First-principles data

Ba2Zn3Ga5 in P-4m2, no. 115 by r2SCAN => λ_dip (reflectance) 470 nm, reflectivity at the bottom of the spectral dip 55 %
BaScPt2Zn in I-4m2, no. 119 by r2SCAN => λ_dip (reflectance) 500 nm, reflectivity at the bottom of the spectral dip 35 %
ScPtGe in P-62m by r2SCAN => λ_dip (reflectance) 630 nm, reflectivity at the bottom of the spectral dip 46 %
ScPd2Zn in Fm-3m, no. 225 by r2SCAN => λ_dip (reflectance) 460 nm, reflectivity at the bottom of the spectral dip 34 %
Ca3Ga9Ge2 in Immm, no. 71 by r2SCAN => λ_dip (reflectance) 480 nm, reflectivity at the bottom of the spectral dip 61 %
MgZrRhPd in F-43m, no. 216 by r2SCAN => λ_dip (reflectance) 630 nm, reflectivity at the bottom of the spectral dip 40 %
MnAu6Ge in I4/mmm, no. 139 by r2SCAN => λ_dip (reflectance) 510 nm, reflectivity at the bottom of the spectral dip 52 %
CaSnSe2F in P4/nmm, no. 129 by r2SCAN+rVV10 => λ_dip (reflectance) 570 nm, reflectivity at the bottom of the spectral dip 15 %
MgZnIn in P63/mmc by r2SCAN => λ_dip (reflectance) 520 nm, reflectivity at the bottom of the spectral dip 81 %
WFe2Ir in I-4m2 by r2SCAN => λ_dip (reflectance) 610 nm, reflectivity at the bottom of the spectral dip 57 %
SnAs3 in Pmm2 by r2SCAN => λ_dip (reflectance) 520 nm, reflectivity at the bottom of the spectral dip 61 %
YPtGa2Al4 in P4/mmm, no. 123 by r2SCAN => λ_dip (reflectance) 410 nm, reflectivity at the bottom of the spectral dip 50 %
MnCoRh2 in P4/mmm by r2SCAN => λ_dip (reflectance) 400 nm, reflectivity at the bottom of the spectral dip 52 %
ScNi2Al in P6_3/mmc, no. 194 by r2SCAN => λ_dip (reflectance) 410 nm, reflectivity at the bottom of the spectral dip 38 %
BaPd3Au2 in P6/mmm, no. 191 by r2SCAN => λ_dip (reflectance) 540 nm, reflectivity at the bottom of the spectral dip 50 %
Ba3Au2In4 in C2/m, no. 12 by r2SCAN => λ_dip (reflectance) 460 nm, reflectivity at the bottom of the spectral dip 46 %
Sc4Pd2CuAg in R-3m by r2SCAN => λ_dip (reflectance) 480 nm, reflectivity at the bottom of the spectral dip 21 %
Ac2RhCl in R-3m, no. 166 by r2SCAN+rVV10 => λ_dip (reflectance) 570 nm, reflectivity at the bottom of the spectral dip 29 %
MgCuZn4 in Pmma, no. 51 by r2SCAN => λ_dip (reflectance) 700 nm, reflectivity at the bottom of the spectral dip 68 %
BaCuZnGa in R3m, no. 160 by r2SCAN => λ_dip (reflectance) 420 nm, reflectivity at the bottom of the spectral dip 33 %
Ru5Rh3 in Pmm2, no. 25 by r2SCAN => λ_dip (reflectance) 740 nm, reflectivity at the bottom of the spectral dip 71 %
Cu3Ge (tricopper germanide) in Pm-3m, no. 221 by r2SCAN => λ_dip (reflectance) 420 nm, reflectivity at the bottom of the spectral dip 37 %
Mg2ZnGa in P4/mmm, no. 123 by r2SCAN => λ_dip (reflectance) 520 nm, reflectivity at the bottom of the spectral dip 56 %
V2Mo5 in C2/m, no. 12 by r2SCAN => λ_dip (reflectance) 400 nm, reflectivity at the bottom of the spectral dip 53 %